HfO2 (Pca21), interstitial H complexed with a Ti-on-Hf substitution, charge 0, spin 1/2, about C1 symmetry, nucleus: O with 1 Ti at 2.08 Å and 3 Hf at 2.12 to 2.22 Å, 2.08 Å from the atom with the most spin / r2SCAN on HSE06 geometries (remark: the electron may be partly the host's own) / oxygen-17 quadrupole coupling constant (QCC): -1.03 MHz / ∫(ρ↑ − ρ↓) dV over the atom's Voronoi cell: 0.017 electrons